Simulation summary

The (10-11) surface of Mg6Pt2Ag in P-3m1 (14.4 Å film) was studied in hybrid DFT (HSE06) (remark: doubtful: it includes the strain energy of another functional's geometry), where its γ<sub>surf</sub> equals 0.83 J/m².

The (110) surface of Sr2PdCuAs4 in Amm2 (7.9 Å film) was studied in vdW-DF-cx (remark: doubtful: it includes the strain energy of another functional's geometry), where its γ<sub>surf</sub> equals 0.98 J/m².

Se replacing S in tetragonal Zn<sub>4</sub>O<sub>3</sub>S in I-42m (on 1 of 4 sublattice sites) was studied in DFT (LDA), where its calculated widest band gap in the vicinity of the Fermi level equals 0.633 eV and its calculated electronic gap between occupied and empty levels equals 0.633 eV.

Within hybrid DFT (HSE06), tetragonal Pt<sub>5</sub>Pd<sub>3</sub>(1 1 0) in P4/mmm (film 7.8 angstroms in thickness) (remark: doubtful: it includes the strain energy of another functional's geometry) is found to have a γ<sub>surf</sub> of 1.76 J/m².

A neutral Mg antisite on the Ca site (4-fold site) in tetragonal Ca<sub>4</sub>MgAg in P4/mmm (24-atom host supercell, chemical potentials taken from the elemental phases) was studied in PET-MAD-S 1.6 (machine-learned potential), where its ΔE<sub>f</sub> equals 0.11 eV.

Within r2SCAN-L, Bi replacing Nb (12-fold site) in tetragonal Nb<sub>5</sub>Te<sub>4</sub> in I4/m (on 1 of 15 sublattice sites) (remark: doubtful: it includes the strain energy of another functional's geometry) is found to have a substitution energy of 1.89 eV.

orthorhombic LaY<sub>4</sub>P<sub>5</sub> in Immm was studied in SevenNet-0 (machine-learned potential), where its Voigt–Reuss–Hill shear modulus equals 40.91 GPa, its Hill-averaged Young's modulus equals 105.2 GPa, its Voigt-Reuss-Hill Poisson ratio ν<sub>VRH</sub> equals 0.285, its polycrystalline longitudinal elastic wave velocity v<sub>l</sub> equals 5.486 km s⁻¹, its polycrystalline shear wave velocity equals 3.006 km s⁻¹ and its elastic Debye temperature θ<sub>D</sub> equals 346.8 K.

Within hybrid DFT (HSE06), monoclinic Rh<sub>5</sub>Cu(0 1 0) in C2/m (film 7.5 angstroms in thickness) is found to have a DOS within ~0.2 eV of E<sub>F</sub> of 0.996 states/eV per atom.

ZrNiGa in P-62m was studied in DFT (PBEsol), where its average volume per atom equals 15.2 Å³ per atom.

monoclinic Nb<sub>4</sub>Ru<sub>5</sub>Ni(1 1 0) in C2/m (film 8.0 angstroms in thickness) was studied in DFT (PBEsol), where its γ<sub>surf</sub> equals 2.90 J/m².

monoclinic MoSi<sub>3</sub>C<sub>4</sub> in Cm was studied in PET-OMat-S (machine-learned potential), where its minimum optical phonon frequency ω<sub>min</sub> at the Γ point (imaginary modes negative) equals 135.2 cm^-1.

tetragonal Mn<sub>2</sub>ZrGe<sub>2</sub>(1 0 0) in I4/mmm (film 5.6 angstroms in thickness) was studied in hybrid DFT (HSE06), where its spin polarization near the Fermi level equals -42.66 % and its largest on-site spin moment equals 4.195 μ_B.

Within DFT (LDA), monoclinic La<sub>4</sub>Ni<sub>3</sub>CO<sub>7</sub> in C2 (mid pair) is found to have a DOS within ~0.4 eV of E<sub>F</sub> of 0.499 states/eV per atom, a total magnetization of the cell of 0.000 μ_B and a largest on-site spin moment of 0.000 μ_B.

Fe replacing Bi in rhombohedral Sr<sub>3</sub>BiO<sub>6</sub> in R-3 (on 1 of 4 sublattice sites) was studied in DFT (r2SCAN) (remark: doubtful), where its substitution energy equals -1.62 eV.

Within DFT (PBEsol), In replacing Ga in orthorhombic HfCuGaAl in Pmmm (on 1 of 8 sublattice sites) is found to have a DOS within ~0.4 eV of E<sub>F</sub> of 0.362 states/eV per atom.

Within DFT (r2SCAN), In substituting for Pd (site 2 of 3) in La4PtPd3 in Pmm2 (8.33% In) is found to have a lattice constant a of 3.986 Å, a b lattice parameter of 4.649 Å, a unit-cell edge length c of 11.21 Å, an avg. dopant–NN distance (9 neighbors) of 3.200 Å and a ΔV/V (per-atom volumes) of 1.713 %.